{"compound": "Sc5HfIr6", "space_group": "Immm, orthorhombic", "method": "DFT-r2SCAN", "remark": "elastically unstable", "stiffness matrix element C11 [GPa]": 299, "stiffness matrix element C12 [GPa]": 138, "stiffness matrix element C13 [GPa]": 119, "stiffness matrix element C22 [GPa]": 279, "stiffness matrix element C23 [GPa]": 138, "stiffness matrix element C33 [GPa]": 298}
{"compound": "CoNi", "space_group": "P4/nmm", "method": "DFT-r2SCAN", "optical reflectivity R at 450 nm [%]": 66, "optical reflectivity R at 550 nm [%]": 64, "optical reflectivity R at 633 nm [%]": 65, "optical reflectivity R at 650 nm [%]": 66}